uncovered (110) face of molybdenum, surface Mo atom (bonded to 10 Mo, and to Si and Cl of the adsorbate; 0.1 Å above the adsorbate-free surface's top heavy atom; one of 3 alike) beside reacted SiHCl3 (split into SiH (on Mo) and 3 × Cl (on Mo)), areal coverage of 0.89 per square nanometer | RPBE ΔSCF on r²SCAN+rVV10 geometries (remark: its lab check passed, but had no case like this; other products may be lower) | binding energy Eb of the molybdenum 3d5/2 level with respect to the Fermi energy after calibration to one experimental line: 227.77 eV | molybdenum 3d5/2 core-electron binding energy shift (ΔCEBE) from the same level in the substrate: -0.12 eV